Calculated properties

At the r2SCAN ΔSCF on r2SCAN+rVV10 geometries level, a surface Si atom (bonded to H and 2 Si, and to C of the adsorbate; 1.4 Å below the adsorbate-free surface's top heavy atom) beside reacted CO2 (inserted into a surface Si-Si bond) on Si(100)-(2×1):H,OH with one of each on every dimer and all OH along the same edge of the row (coverage 0.85 per nm²) (remark: other products may be lower) shows a binding energy E_b of the silicon 2p3/2 level with respect to the vacuum level of the surface without adsorbates (calibrated to one measured line) of 104.22 eV, a Si 2p3/2 binding energy shift relative to the substrate peak of 0.65 eV, an initial-state contribution to the Si 2p3/2 core-level shift relative to the substrate peak of 0.17 eV and a Si 2p3/2 XPS shift due to final-state effects, measured from the substrate's own peak of 0.48 eV.